Computed values

At the LDA level, a 2D sheet of HfZrAs2Br2 [P2/m] (1-layer-thick film) shows a work function of 5.1 eV. According to r²SCAN, rock-salt TaC (110) [Fm-3m] (7.8 Å thick layer) has a work function of 3.9 eV. When TaC (Fm-3m) is measured, the work function is 3.7 eV (in vacuum, approximate). At the WC level, AgInSe2 (100) [P4/nmm] (5.9 Å thick layer) shows a work function of 4.8 eV. According to RPBE+D3, the (11-20) surface of Na3N [P6/mmm] (8.9 Å film) has a work function of 2.2 eV.